MACE-MPA-0 (machine-learned potential) gives FeCoB2 in Imm2 an incompressibility of 211 GPa.